Q: What does rev-vdW-DF2 give for one W adatom on a bare (001)-oriented surface of the tetragonal W₂N polymorph with the β-Mo₂N crystal structure (remark: the same calculation in r2SCAN+rVV10 missed its lab check on metal adatoms; the surface is metastable, as it has a lower form; one such structure, met by chance)?
A: The adsorption energy from the free atom, once it has entered or rearranged the surface is -7.756 eV.

Task: estimate the r2SCAN+rVV10 result for a single Mo adatom on the Cu(100) surface alloy with 25 at.% Au in the outermost layer (remark: this method missed its lab check on metal adatoms; the added element's arrangement is assumed; one such structure, met by chance).
Answer: adsorption energy from the free atom, once it has entered or rearranged the surface -3.223 eV

Task: estimate the r2SCAN+rVV10 result for one Ni adatom on H/Si(100)-(2×1) with H–Si–Si–H dimers (remark: this method missed its lab check on metal adatoms; one such structure, met by chance).
Answer: adsorption energy from the free atom, once it has entered or rearranged the surface -4.179 eV

Task: estimate the r2SCAN+rVV10 result for Cu/Ag(2 ML)/W(110) (single adatom, pseudomorphic film) (remark: this method missed its lab check on metal adatoms; a lower site may have been missed; probably depends on the cell's size; the added element's arrangement is assumed; one such structure, met by chance).
Answer: adsorption energy from the free atom, once it has entered or rearranged the surface -2.956 eV

Q: What does r2SCAN+rVV10 give for a single Ru adatom on a pseudomorphic Au bilayer on Ru(0001) (remark: this method missed its lab check on metal adatoms; probably depends on the cell's size; the added element's arrangement is assumed; one such structure, met by chance)?
A: The adsorption energy from the free atom, once it has entered or rearranged the surface is -3.303 eV.

Q: What does GGA-PBEsol give for an isolated Rh adatom at an Si-alloyed A-type step edge on Rh(111) (Si in alternate edge sites) (remark: the same calculation in r2SCAN+rVV10 missed its lab check on metal adatoms; the added element's arrangement is assumed; one such structure, met by chance)?
A: The adsorption energy from the free atom, once it has entered or rearranged the surface is -6.770 eV.